Simulation summary

HSE06 ΔSCF on r2SCAN+rVV10 geometries run on monoclinic HfO2(001) after fluorination, with 7.6 F atoms/nm² in bridge sites, surface Hf atom (bonded to 4 O and 2 F, and to O of the adsorbate; 1.0 Å below the adsorbate-free surface's top heavy atom) beside intact adsorbed MeOH, coverage 0.95 × 10¹⁴ cm⁻² (remark: its lab check passed, but had no case like this; one of several forms of this termination; the surface is metastable, as it has a lower form; less sure for a transition metal in a compound) finished: Hf 4f7/2 CLS relative to the substrate component = 0.16 eV